Simulation summary

Formula  Space group  System  Theory  Remark  Result
unsupported 12-cation-layer HfO2 (210) slab cleaved from the antipolar Pbca phase  -  indexed on a 10.0 × 5.2 × 5.0 Å cell, bare  LDA on r2SCAN+rVV10 geometries  not checked against measurements  surface energy (mean of both faces) 1.86 J/m²; energy relative to the bulk monoclinic (P21/c) phase 380.9 meV per cation; energy of the crystal that it was cut from relative to the bulk monoclinic (P21/c) phase 28.9 meV per cation; magnitude of the difference between its faces' vacuum levels 0.00 eV
V_O–2H complex in low-density a-InGaZnO4 (5.24 g/cm³)  -  mean over sites, Fermi level at the conduction band minimum, against ½O2 and ½H2  HISS  a learned potential made the glass; not checked against measurements  formation energy (charge +2) 4.04 eV; formation energy (charge 0) 4.06 eV
amorphous In-Zn oxide (In:Zn = 1:1)  -  H atom (of a hydroxyl; nearest O at 0.976 and 2.06 Å; its O has Zn at 1.96 Å (which has 5 O), Zn at 2.05 Å (4 O), In at 2.25 Å (5 O)) at interstitial H (charge +1; as a hydroxyl; nearest metals Zn at 2.3 Å, Zn at 2.5 Å, In at 2.7 Å, Zn at 2.7 Å and In at 2.9 Å)  HSE06 on r2SCAN geometries  such values missed their lab check, which had only other elements; a learned potential made the glass; includes a lasting rearrangement of the glass  quadrupole coupling C_Q of ²H 0.266 MHz; field-gradient asymmetry η 0.03
gas-phase dissociative electron attachment e⁻ + MoCp(OH) → MoCp + OH⁻  -  -  CCSD(T)//ωB97X-D3(BJ)  not checked against measurements; some of this molecule's thresholds have a large triples correction  thermochemical threshold energy at 0 K 3.70 eV
*CH3CHCH → *CH2CHCH + *H on the Co/Si-terminated CoSi2(110) facet  -  -  RPBE//rev-vdW-DF2  not checked against measurements  reaction energy (each species adsorbed separately) 0.26 eV
alpha-quartz SiO2  P3221, No. 154  Ir interstitial defect (Ir_{i}), charge +1, spin 1, about C2 symmetry, nucleus: Ir with 2 O at 2.08 Å, part of the defect and with the most spin  DD-PBE0 on HSE06 geometries  transition-metal guests' couplings missed their lab check; much of the isotropic part may be the PAW potential's error; the PAW potential made test molecules' isotropic parts too large; the orbital term is left out, and may be large; the isotropic part lacks core polarization  isotropic ¹⁹³Ir hyperfine coupling a 397 MHz
gas-phase ion-pair formation e⁻ + GeMe2(CF3) → GeMe2⁺ + CF3⁻ + e⁻  -  -  ωB97M-V//ωB97X-D3(BJ)  not checked against measurements  thermochemical threshold energy at 0 K 8.13 eV
isolated neutral V–Ru atom pair  -  lowest electronic state found, spin-unrestricted  scalar-relativistic r2SCAN  spin-contaminated, so the true ground state's may differ  net number of unpaired spins (1.8 Å apart) 1
pristine NiAl(110)  -  surface Al atom (bonded to 6 Ni and 4 Al, and to F of the adsorbate; 0.1 Å above the adsorbate-free surface's top heavy atom; one of 2 alike) beside reacted F2 (split into 2 × F (on Al)), coverage 1.08 per nm²  r2SCAN ΔSCF on r2SCAN+rVV10 geometries  its lab check passed, but had no case like this; other products may be lower  core-level Al 2p3/2 binding-energy shift (relative to the substrate's own line) 0.51 eV; initial-state part of the Al 2p3/2 shift (relative to the substrate's own line) 0.68 eV; final-state (screening) part of the Al 2p3/2 shift (relative to the substrate's own line) -0.17 eV
gas-phase dissociative electron attachment e⁻ + Zr(NEt2)2 → Zr(NEt2)⁻ + NEt2  -  -  ωB97M-V//ωB97X-D3(BJ)  not checked against measurements; a ground state's spin is unsure; spin-contaminated  thermochemical threshold energy at 0 K 3.34 eV
Ru  P63/mmc  cleavage on the (0001) plane, cut between atomic planes 2.13 Å apart  r2SCAN meta-GGA  not checked against measurements  relaxed work of separation (both faces together, in the 1×1 cell) 5.70 J/m²; rigid work of separation (both faces together, unrelaxed) 5.88 J/m²; peak traction (in rigid separation) 39.7 GPa; opening at the peak traction 0.51 Å; rigid work of separation per broken bond 0.77 eV
gas-phase reaction InEt3 → InHEt2 + C2H4  -  -  CCSD(T)//PBE0-D3(BJ)  not checked against measurements  activation enthalpy at 298 K (one step) 140.1 kJ/mol
SiCl2N(C(CH3)(NCH3))(CH3) adsorbed on Ru/Si-terminated CsCl-type RuSi(110)  -  -  rev-vdW-DF2  this method missed its lab check  formation energy (against CH4(g), NH3(g), SiH4(g), HCl(g) and H2(g)) 0.28 eV
a single Cu adatom on Mo(110) under 3% of biaxial compression  -  -  transition-state theory on RPBE with r2SCAN+rVV10's prefactor  not checked against measurements  rate per path of hopping in the easiest direction (25 °C) 5.3e+08 s⁻¹; rate per path of hopping in the easiest direction (100 °C) 2.5e+09 s⁻¹; rate per path of hopping in the easiest direction (250 °C) 1.5e+10 s⁻¹; rate per path of hopping in the easiest direction (400 °C) 3.9e+10 s⁻¹
Si2Cl6 adsorbed on Si(100)-(2×1), with one OH and one H on each dimer, and every OH on the same side of the row  -  coverage 0.85 per nm², intact  r2SCAN+rVV10  -  shortest hydrogen bond (O-H···Cl, from the surface's H to the acceptor) 2.56 Å; largest change in Si-Si bond length on adsorption 0.028 Å; largest change in Si-Cl bond length on adsorption 0.020 Å
a shorted capacitor of polar (Pca21) Hf0.5Zr0.5O2 (001) between Mo(110) electrodes  -  8 cation planes thick, ordered alloy, at +1% biaxial strain, bcc Mo strained to fit the film, abrupt single-domain model, polarization counted from cubic fluorite, at the interface that the polarization points toward  r2SCAN+rVV10  not checked against measurements; the film reconstructed here  areal density of contacts from the film's O to the electrode's Mo 12.4 per nm²; shortest length of contacts from the film's O to the electrode's Mo 2.15 Å; mean length of contacts from the film's O to the electrode's Mo 2.23 Å; areal density of contacts from the film's Zr to the electrode's Mo 14.8 per nm²; shortest length of contacts from the film's Zr to the electrode's Mo 2.69 Å; mean length of contacts from the film's Zr to the electrode's Mo 3.23 Å